## NiNa₂Cl₄ (space group I4₁/amd, #141), (001) in-plane biaxial strain of +4.5%
DFT (PBEsol) results
remark: doubtful
spin polarisation near the Fermi level: -99.33 %

## CrN (space group Fm3̄m, #225), using the NbN cell parameters
r2SCAN meta-GGA results
spin polarisation near the Fermi level: 98.85 %
largest spin moment on one atom: 3.033 μB
lab value: unstrained CrN (phase not stated): ordered moment 2.36 μB (for Cr, 4.2 K, low-temperature distorted phase, neutron diffraction)

## RuVBa₂O₆ (space group P4/mmm, #123), [100]–[001] shear strain: +2.4%
DFT (PBE) results
remark: doubtful
spin polarisation near the Fermi level: -3.89 %

## NiCoGeSi (space group P4mm, #99), using the PtNiGeSi cell parameters
WC results
remark: doubtful
spin polarisation near the Fermi level: -49.44 %